PBEsol on r2SCAN+rVV10 geometries gives a free-standing HfO2 slab (parent phase: polar orthorhombic Pca21, orientation: (101), cation layers: 8) (polar axis along c, 1×2 cell, OH⁻ added to the positive face and H⁺ to the negative face, 1 of each per 73 Å² cell) (remark: not checked against measurements; includes the effect of the field from its faces' net charge; the bare film is only metastable) a H2O adsorption energy per pair of charges placed on the faces, relative to the clean slab (negative if exothermic) of -3.637 eV.